We ran PET-OMat-S (machine-learned potential) on Ti₆IrSb [Pm3̄, no. 200] and found that its average volume per atom is 16.7 Å3/atom. We ran DFT (PBEsol) on Cr₂AlB [P6₃/mmc, no. 194] (uniaxial strain ε = -0.8% along [112̄0]) and found that its average volume per atom is 11.1 Å3/atom.